First-principles data

crystal	symmetry	case	functional	result
HgPb2Sn2Te5	P4mm, #99	at 1 GPa	DFT-r2SCAN	volume 31.1 A^3/atom
zinc-blende CdTe	-	+3.6% uniaxial strain along [001]	AM05	strain energy 3.507 meV atom⁻¹; σ_uniaxial (tensile > 0) 0.984 GPa
CoF7GaLi2	Imma, #74	-	PBE+U	maximum spin magnetic moment on a single atom 2.790 μ_B
Ba7CaO24Zr8	Pm-3m, #221	-	MACE-MPA-0 (machine-learned potential)	volume 15.3 A^3/atom
Ge2Mn3Sc3Si	P-62m, #189	-	DFT-PBE	volume 16.1 A^3/atom
Mn2CoO3	Immm	-0.8% biaxial strain in the (001) plane	rigid-ion Morse (force field)	volume 10.4 A^3/atom
Cd6STe5	Cm, #8	-	HSE06@PBE	computed smallest direct gap 1.104 eV
Al2AuInP4	Pmm2, #25	on the lattice of InGaAl2P4	DFT-PBEsol	average DOS within approximately ±0.2 eV of the Fermi level 0.502 states/eV per atom